Within r2SCAN on r2SCAN+rVV10 geometries, an O atom (bonded to C and Ti) of intact adsorbed Ti(OiPr)4 on bare Cu(111) (coverage 0.67 per nm²) is found to have a Bader charge on O in the ground state of -1.15 e. A pair made of carbon incorporated on the oxygen sublattice and zinc incorporated on the aluminum sublattice in α-alumina in R-3c (charge +1, atom: Zn with 5 O at 1.86 to 2.32 Å and 1 C at 2.01 Å, part of the defect) was studied in HSE06 ΔSCF on r2SCAN geometries (remark: such values missed their lab check, which had only other elements), where its Zn 2p core-level binding energy shift relative to substitutional Zn on the Al site in charge state -1 equals 1.23 eV. The removal of one surface atom as RhBr3(g) on bare Rh(111) following bromine adsorption, 16.1 × 10¹⁴ cm⁻² Br added (0.75 nm² cell) was studied in rev-vdW-DF2//r2SCAN+rVV10 (remark: not checked against measurements; a rebuilt layer, which a real surface needn't reach; an upper bound; r2SCAN+rVV10's magnetism here may be an artefact), where its ΔE_rem (minimum over sites found, any ligands supplied by the surface) equals 2.81 eV. An O atom (bonded to 2 In and 1 Ga; 3.13 Å from the defect) at an O vacancy (charge 0; the missing O was bonded to 2 In, 1 Ga and 1 Zn; nearest metals Zn at 1.7 Å, Ga at 1.7 Å, In at 2.4 Å, In at 2.4 Å and Ga at 3.3 Å) in amorphous InGaZnO_x (In/Ga/Zn molar ratio 4/1/1) was studied in r²SCAN (remark: not checked against measurements; a learned potential made the glass; with the core hole its sign may differ), where its O 1s BE shift (initial state only) vs. mean O BE of the defect-free film equals 0.28 eV and its initial-state oxygen 1s core-electron binding energy minus that of the same atom without the defect equals 0.16 eV.